Simulation summary

r2SCAN+U run on K2CoCr4O14·2H2O (No. 2) finished: magnetic polarization J = 0.097 T